Calculated properties

Sc₃CoAl₃Si₂ (P-62m) by r2SCAN -> density of states at the Fermi level 0.30 per eV per atom
K₂TaH₇ (C2/c) by r2SCAN -> mean Bader charge on potassium atoms 0.81 e, mean Bader charge on tantalum atoms 2.08 e, mean Bader charge on hydrogen atoms -0.53 e
CsNiTc₂O₈ (P-1) by HSE06 -> theoretical bandgap E_g for a single spin orientation 4.18 eV
Al₅C₃N (P6₃/mmc) by r2SCAN with spin–orbit coupling -> energy separation of the spin-split valence bands 0.00 meV, valence-band linear Rashba/Dresselhaus spin-splitting coefficient 0.00 eV Å, CB spin splitting 0.00 meV, coefficient α of the linear-in-k spin splitting in the conduction band 0.00 eV Å
NpPd₂Ge₂ (I4/mmm) by r2SCAN -> ρλ figure of merit along the worst transport axis 18.9 ×10⁻¹⁶ Ω m²
Ti₂PtAu (P4/mmm) by r2SCAN -> avg. spin mag. moment per Ti (own + induced) 0.90 Bohr magnetons
Li₂C₅O₅·2H₂O (C2/c) by r2SCAN+rVV10 shifted to the HSE06 gap -> theoretical absorption onset relative to the band gap 0.16 eV, direct-transition absorption onset at α = 10 × 10⁴ cm⁻¹ 2.70 eV, absorption coefficient at 589 nm from direct transitions 0.00 per μm, η_max of an ideal 0.5 μm thick solar cell (direct transitions only) 10.8 %
La₂PSe (R-3m) by r2SCAN+rVV10 -> number of electrons in occupied 5d states per La atom 2.0, number of electrons in occupied 4f states per La atom 0.2, band center ε_4f − E_F of occupied La states -2.42 eV, number of electrons in occupied 3p states per P atom 3.8, band center ε_3p − E_F of occupied P states -2.62 eV, number of electrons in occupied 4p states per Se atom 4.5